{"compound": "monoclinic MgTiO3", "space_group": "C2/m", "system": "N_O defect (3-fold site), sublattice concentration 1/18", "method": "DFT (PBEsol)", "substitution energy E_sub [eV]": 5.5}
{"compound": "rock-salt CsCl", "space_group": "Fm-3m", "system": "Rb substituting for Cs, 1 in 16", "method": "r2SCAN meta-GGA", "substitution energy E_sub [eV]": 0.1}
{"compound": "Mg3Zn5O8", "space_group": "Cm", "system": "Al substituting for Zn (site 4 of 4), 1 in 10", "method": "PET-OMat-S+D3(BJ) (machine-learned potential)", "substitution energy E_sub [eV]": -2.5}
{"compound": "Na3SbO4", "space_group": "P-43n", "system": "P substituting for Sb, 1 in 4", "method": "r2SCAN+rVV10", "remark": "doubtful: it includes the strain energy of another functional's geometry", "substitution energy E_sub [eV]": -4.8}
{"compound": "rhombohedral CdZnSSe", "space_group": "R3m", "system": "Ga_Zn defect, sublattice concentration 1/7", "method": "DFT (PBE)", "substitution energy E_sub [eV]": 0.9}
{"compound": "211 MAX phase Zr2AlC", "system": "Cl_C defect, sublattice concentration 1/8", "method": "MACE-MPA-0 (machine-learned potential)", "substitution energy E_sub [eV]": 1.3}
{"compound": "trigonal CdZnO2", "space_group": "P3m1", "system": "N_O defect (next to 4 Zn), sublattice concentration 1/16", "method": "PBEsol+D3", "remark": "doubtful: it includes the strain energy of another functional's geometry", "substitution energy E_sub [eV]": 4.2}
{"compound": "monoclinic Pt3PdSi4", "space_group": "Pm", "system": "As_Si defect (site 3 of 4), sublattice concentration 1/16", "method": "PET-OMat-S (machine-learned potential)", "substitution energy E_sub [eV]": 0.9}
{"compound": "C15 TaCo2", "space_group": "Fd-3m", "system": "Ni_Co defect, sublattice concentration 1/16", "method": "SevenNet-l3i5 (machine-learned potential)", "substitution energy E_sub [eV]": 0.0}
{"compound": "CdMgBr2I2", "space_group": "Pmm2", "system": "S substituting for I (next to 2 Cd), 1 in 8", "method": "PBE+D3(BJ)", "substitution energy E_sub [eV]": 1.9}
{"compound": "rhombohedral MoW2N3", "space_group": "R32", "system": "Cl_N defect, sublattice concentration 1/12", "method": "DFT (PBEsol)", "remark": "doubtful: it includes the strain energy of another functional's geometry", "substitution energy E_sub [eV]": 5.0}
{"compound": "trigonal Cd2Zn2S3Se", "space_group": "P3m1", "system": "Hg_Zn defect (site 1 of 2), sublattice concentration 1/8", "method": "PET-OMAD-S (machine-learned potential)", "substitution energy E_sub [eV]": 1.1}